First-principles data

Within r2SCAN meta-GGA, an O atom (bonded to 3 In and 1 Ga; to 2 In and 1 Ga without the defect; 2.71 Å from the defect) at interstitial H (charge -1; as H on metal; nearest metals Ga at 1.5 Å, In at 2.3 Å, In at 2.5 Å, In at 3.3 Å and Ga at 3.4 Å) in amorphous ternary oxide containing indium and gallium in a mole ratio of 3 to 1 (remark: not checked against measurements; a learned potential made the glass; usually not the lowest form at this charge; includes a lasting rearrangement of the glass; without the cell's charged background, about 0.2 eV higher per unit of positive charge; with the core hole its sign may differ) is found to have an O 1s binding energy shift in the initial-state approximation, relative to the O mean in the pristine film of -0.56 eV and a defect-induced initial-state shift in the O 1s binding energy of the same atom of 0.44 eV.
An O atom (bonded to 3 Ga; 2.52 Å from the defect) at an O vacancy holding one H (charge +1; as H on metal; the missing O was bonded to 2 Ga and 1 Zn; nearest metals Ga at 1.8 Å, Ga at 2.0 Å, Zn at 2.7 Å, Zn at 2.9 Å and Zn at 3.2 Å) in amorphous InGaZnO4 generated with a cooling rate of 3 K/ps was studied in r2SCAN meta-GGA (remark: not checked against measurements; a learned potential made the glass; without the cell's charged background, about 0.2 eV higher per unit of positive charge; with the core hole its sign may differ), where its O 1s binding energy shift in the initial-state approximation, relative to the O mean in the pristine film equals 0.26 eV and its defect-induced initial-state shift in the O 1s binding energy of the same atom equals -0.09 eV.
An O atom (bonded to 1 Ga and 2 Zn; 2.70 Å from the defect) at an O vacancy (charge 0; the missing O was bonded to 1 In and 2 Zn; nearest metals In at 1.8 Å, Zn at 1.8 Å, Zn at 2.2 Å, Zn at 2.8 Å and In at 3.4 Å) in amorphous In-Ga-Zn oxide (In:Ga:Zn = 1:1:2) was studied in r2SCAN meta-GGA (remark: not checked against measurements; a learned potential made the glass; with the core hole its sign may differ), where its O 1s binding energy shift in the initial-state approximation, relative to the O mean in the pristine film equals 0.22 eV and its defect-induced initial-state shift in the O 1s binding energy of the same atom equals 0.29 eV.
Within r2SCAN meta-GGA, an O atom (bonded to 1 In and 2 Ga; 2.56 Å from the defect) at an O vacancy holding two H (charge 0; as two H on metals; the missing O was bonded to 1 In and 3 Ga; nearest metals Ga at 2.1 Å, Ga at 2.1 Å, In at 2.3 Å, Ga at 2.8 Å and In at 3.5 Å) in amorphous ternary oxide containing indium and gallium in a mole ratio of 1 to 5 (remark: not checked against measurements; a learned potential made the glass; with the core hole its sign may differ) is found to have an O 1s binding energy shift in the initial-state approximation, relative to the O mean in the pristine film of -0.18 eV and a defect-induced initial-state shift in the O 1s binding energy of the same atom of -0.11 eV.
An O atom (bonded to 2 In, 1 Ga and 1 Zn; to 1 In, 1 Ga and 2 Zn without the defect; 2.23 Å from the defect) at an O vacancy holding one H (charge -1; as H on metal; the missing O was bonded to 1 In, 1 Ga and 2 Zn; nearest metals Ga at 1.5 Å, In at 1.9 Å, Zn at 2.2 Å, In at 3.0 Å and In at 3.6 Å) in non-crystalline In–Ga–Zn oxide with [In]:[Ga]:[Zn] = 2:1:2 was studied in r2SCAN meta-GGA (remark: not checked against measurements; a learned potential made the glass; metals trap two of the electrons, and in HSE06 such forms are almost never as stable as charge +1; without the cell's charged background, about 0.2 eV higher per unit of positive charge; with the core hole its sign may differ), where its O 1s binding energy shift in the initial-state approximation, relative to the O mean in the pristine film equals -0.09 eV and its defect-induced initial-state shift in the O 1s binding energy of the same atom equals -0.28 eV.
An O atom (bonded to 4 In; 2.84 Å from the defect) at interstitial H (charge -1; as H on metal; nearest metals In at 1.8 Å, In at 2.0 Å, In at 2.2 Å, In at 3.0 Å and In at 3.4 Å) in amorphous In2O3 was studied in r2SCAN meta-GGA (remark: not checked against measurements; a learned potential made the glass; usually not the lowest form at this charge; includes a lasting rearrangement of the glass; without the cell's charged background, about 0.2 eV higher per unit of positive charge; with the core hole its sign may differ), where its O 1s binding energy shift in the initial-state approximation, relative to the O mean in the pristine film equals 0.07 eV and its defect-induced initial-state shift in the O 1s binding energy of the same atom equals 0.15 eV.
Within r2SCAN meta-GGA, an O atom (bonded to 1 In and 2 Ga; to 2 In and 2 Ga without the defect; 3.82 Å from the defect) at interstitial H (charge -1; as a hydroxyl; nearest metals In at 2.4 Å, In at 2.6 Å, In at 2.7 Å, In at 2.8 Å and Ga at 3.1 Å) in amorphous ternary oxide containing indium and gallium in a mole ratio of 2 to 1 (remark: not checked against measurements; a learned potential made the glass; metals trap two of the electrons, and in HSE06 such forms are almost never as stable as charge +1; without the cell's charged background, about 0.2 eV higher per unit of positive charge; with the core hole its sign may differ) is found to have an O 1s binding energy shift in the initial-state approximation, relative to the O mean in the pristine film of -0.47 eV and a defect-induced initial-state shift in the O 1s binding energy of the same atom of 0.03 eV.
An O atom (bonded to 2 Ga and 1 Zn; to 1 In and 2 Zn without the defect; 3.52 Å from the defect) at interstitial H (charge -1; as a hydroxyl; nearest metals Ga at 2.3 Å, In at 2.4 Å, Ga at 2.6 Å, Zn at 2.6 Å and In at 2.6 Å) in non-crystalline In–Ga–Zn oxide with [In]:[Ga]:[Zn] = 1:2:1 was studied in r2SCAN meta-GGA (remark: not checked against measurements; a learned potential made the glass; metals trap two of the electrons, and in HSE06 such forms are almost never as stable as charge +1; includes a lasting rearrangement of the glass; without the cell's charged background, about 0.2 eV higher per unit of positive charge; with the core hole its sign may differ), where its O 1s binding energy shift in the initial-state approximation, relative to the O mean in the pristine film equals 0.19 eV and its defect-induced initial-state shift in the O 1s binding energy of the same atom equals 0.56 eV.